Simulation summary

crystal & method & lowest zone-center optical phonon frequency (negative if imaginary) [cm⁻¹] \\
\hline
omeiite (OsAs$_{2}$) & PET-MAD-S 1.6 (machine-learned potential) & 126.7 \\